LDA run on ordered Ni2Ge0.5Si0.5 in Pmn21, #31, (100)-oriented surface, t_film = 7.5 Å (remark: doubtful: it includes the strain energy of another functional's geometry) finished: specific surface energy = 2.2 J m⁻²